In experiments on YAlO3 (perovskite, Pnma) at ambient pressure, the density is 5.35 g/cm³ (from unit-cell volume).
Q: What does DFT-PBEsol give for yttrium orthoaluminate (YAlO3) (I4/mcm) (at p = 16 GPa)?
A: The cell parameter a is 5.059 Å, the c is 7.303 Å, the D_calc is 5.824 g/cm3 and the mean nearest-neighbour (NN) spacing is 1.922 Å.

Task: estimate the DFT-PBEsol result for Ge2ZrTiO6 (I4mm).
Answer: heat of formation -2.26 eV atom⁻¹

Task: estimate the DFT-PBE result for PbGeSi14 (P-42m) (uniaxial [001] strain of -0.8%).
Answer: mean transverse strain ε_trans 0.225 %

Task: estimate the SevenNet-l3i5 (machine-learned potential) result for Cu2InAlO4 (C2/m) (remark: without LO-TO splitting).
Answer: ω_max(Γ) 699 cm⁻¹

Measurements on TiO2 (TiO2 type) find a formation enthalpy of -945 kJ/mol.
Task: estimate the WC result for titanium dioxide (TiO2) (Pnma) (remark: doubtful: it includes the strain energy of another functional's geometry).
Answer: heat of formation -3.05 eV atom⁻¹

Q: What does optB88-vdW give for Ba2TiPbO6 (Fm-3m)?
A: The V/N is 14.7 Å³/atom.

Q: What does DFT-PBE give for PbZrNAs (P3m1) (at p = 4 GPa)?
A: The computed E_gap is 0.00 eV.

Q: What does DFT-PBE give for a nanosheet of CaH2O2 (isotropic in-plane strain of +1.5%)?
A: The energy difference ΔE with respect to the unstrained lattice is 1.528 meV atom⁻¹ and the mean in-plane 2D stress (positive = tensile) is 0.893 N/m.

Task: estimate the DFT-PBE result for La2Mn2Ni (Cmce).
Answer: V/N 21.2 Å³/atom

Q: What does DFT-PBE give for ordered Hf0.5Zr0.5O2 (I4_1/a) (uniaxially strained by +1.5% along [001], zero transverse strain)?
A: The energy difference ΔE with respect to the unstrained lattice is 1.812 meV atom⁻¹ and the uniaxial stress σ (positive in tension) is 3.627 GPa.

When CuAlTe2 (I-42d) is measured, the density is 5.5 g/cm³ (chalcopyrite) and a = 6.023, c = 11.923 Å (chalcopyrite, 300 K, X-ray powder diffraction).
Q: What does DFT-PBEsol give for chalcopyrite copper aluminum ditelluride?
A: The D_calc is 5.334 g/cm3, the mean nearest-neighbour (NN) spacing is 2.574 Å, the cell parameter a is 6.001 Å, the c is 11.95 Å and the average distance from the Te site to its 4 nearest neighbors is 2.596 Å.

Task: estimate the DFT-PBEsol result for L12 ScPt3 (Pm-3m).
Answer: average DOS within approximately ±0.2 eV of the Fermi level 0.681 states/eV per atom, ⟨vF⟩ 3.930 10⁵ m/s, polycrystalline shear modulus in the Voigt-Reuss-Hill approximation 108.9 GPa, E_VRH 281.8 GPa, elastic constant C11 334.2 GPa and elastic constant C12 174.5 GPa